{"compound": "SrPd7 intermetallic", "space_group": "Fm-3m, no. 225", "method": "SG4", "mean atomic volume [Å3/atom]": 16.0}